gaseous WCl5(C2H4) / PBE0-D3(BJ) / dipole moment 3.42 D / E$_{HOMO}$ -6.98 eV / calculated E$_{LUMO}$ − E$_{HOMO}$ 2.58 eV / zero-point vibrational energy 160.7 kJ mol⁻¹ / S° at T = 298 K 467 J/(mol K) / harmonic wavenumber of the strongest infrared band 376 cm⁻¹
wurtzite AlN with Mg on 12.5% of the cation sites and Hf on 12.5% of the cation sites, stress-free, one quasi-random Al36Mg6Hf6N48 cell, lowest unconstrained path found for polarization reversal in 48 formula units / r²SCAN+rVV10 (remark: not checked against measurements) / ferroelectric switching energy barrier 66.2 meV per formula unit
the aqueous equilibrium [SbCl(OH)5]⁻ + Cl⁻ + H⁺ ⇌ [SbCl2(OH)4]⁻ + H2O / ωB97M-V/SMD//B3LYP-D4 with 12 explicit outer waters (remark: not checked against measurements, and ωB97M-V/SMD's mean absolute error on binding constants is 1.8 log units) / common logarithm of the reaction equilibrium constant at 25 °C -0.3 / standard molar Gibbs energy of reaction at 25 °C 1.6 kJ mol⁻¹
Al(iPr-amd)(C$_2$H$_5$)$_2$* dissociation on Al/Ni-terminated NiAl(110) (forming Al(C$_2$H$_5$)$_2$* + iPr-amd*), iPr-amd: N,N'-diisopropylacetamidinate / harmonic transition-state theory on optB88-vdW//rev-vdW-DF2 (remark: the same calculation in rev-vdW-DF2 missed its lab check on barriers; a much lower path may exist; DFT didn't follow the whole path) / log10 k$_{fwd}$ (s⁻¹) at 200 °C -2.8 / log10 k$_{fwd}$ (s⁻¹) at 300 °C -0.6 / log10 k$_{fwd}$ (s⁻¹) at 400 °C 1.0 / log10 of the reverse rate coefficient in s⁻¹ per surface site at 300 °C, for unit coverages of the reacting species -1.6 / log10 γ at 300 °C, γ = reaction probability per gas-surface collision -9.7
gas-phase dissociative ionization e⁻ + Si(allyl)(OMe)3 → Si(allyl)(OMe)2⁺ (rearranged) + OCH3 + 2 e⁻ / r²SCAN-D4//ωB97X-D3(BJ) (remark: not checked against measurements) / 0 K thermochemical limit for the reaction 10.89 eV
surface-bound Cl atom on Al-terminated RuAl(100) / detailed balance with unit sticking on optB88-vdW//rev-vdW-DF2 (remark: the same calculation in rev-vdW-DF2 missed its lab check on binding energies) / log10 of the rate constant for desorption in s⁻¹ at 200 °C -30.9 / log10 of the rate constant for desorption in s⁻¹ at 300 °C -23.1 / log10 of the rate constant for desorption in s⁻¹ at 400 °C -17.6
hexagonal ruthenium [P6$_3$/mmc, #194], Mo impurity on the (0001) surface, close-packed A step with fourfold microfacet, stepped (01$\bar{1}$9) without reconstruction (A and B steps alternate, average terrace width 10.5 Å), substitutional Mo_Ru in the topmost layer at the terrace center, 8.1 Å of step per Mo / RPBE on rescaled PBEsol geometries / Mo magnetic moment 0.0 Bohr magnetons
gas-phase reaction e + MoH$_2$Cl$_3$ → MoH$_2$Cl$_2$⁺ + Cl + 2e with rearrangement of the fragment ion / PBE0-D3(BJ)//ωB97X-D3(BJ) (remark: not checked against measurements; a ground state's spin is unsure) / 0 K thermochemical limit for the reaction 11.97 eV
monoclinic zirconia, $\mathrm{Cl_{O}}$-$\mathrm{F_{i}}$ associate, charge +2, on the O site with 3 Zr at 2.05 to 2.16 Å, atom: F with 3 Zr at 2.21 to 2.38 Å, 5 O at 2.42 to 2.66 Å and 1 Cl at 2.53 Å, part of the defect / PBEsol ΔSCF on r²SCAN geometries (remark: such values missed their lab check, which had only other elements) / F 1s core-level binding energy shift relative to substitutional F on the O site in charge state +1 -0.68 eV
Si-terminated bare CoSi$_2$(111) surface (outermost trilayer Si-Co-Si), O atom (bonded to 2 O) of intact adsorbed O3, at a coverage of 0.91/nm² / r²SCAN+rVV10 (remark: at best metastable, as a reacted form is lower) / O–O bond length 1.49 Å / height h above the top non-H atom of the adsorbate-free slab 1.9 Å
Bi-doped GaAs (F-43m, 3.4×10²⁰ cm⁻³, 1.56% of As sites substituted), neutral dopants in a periodic supercell, undoped r2SCAN lattice parameters, without SOC / TASK on r²SCAN geometries (remark: not checked against measurements) / zone-folding-corrected conduction-band group velocity relative to the undoped band's, at the Fermi level that one electron per dopant would give 1 / unfolded conduction-band spectral weight at the Fermi level expected for one electron per dopant 99 % / fraction of conduction-band weight on bismuth at the level one electron per dopant would fill to 0.3 % / wavefunction weight of the undoped conduction band on the replaced atom, at the nominal Fermi level for one electron per impurity atom 0.6 %
non-crystalline InGaZnO$_4$ formed by cooling at 3 kelvin per picosecond, Ga atom (bonded to 4 O; 2.71 Å from the defect) at an O vacancy (charge +2; the missing O was bonded to 3 Ga; nearest metals Ga at 1.7 Å, Ga at 2.1 Å, Ga at 2.7 Å, Ga at 2.7 Å and In at 3.3 Å) / LAK on r²SCAN geometries (remark: such values missed their lab check; a learned potential made the glass; includes a lasting rearrangement of the glass) / C_Q (e²qQ/h) of ⁷¹Ga 20.2 MHz